At the PET-OMat-S (machine-learned potential) level, AlGa3N6Sc2 (space group Cmmm) shows a minimum optical phonon frequency ω_min at the Γ point (imaginary modes negative) of 71.27 cm-1.
At the GGA-PBEsol level, Pt2CuIn4 (space group R-3m) shows a minimum optical phonon frequency ω_min at the Γ point (imaginary modes negative) of 55.38 cm-1.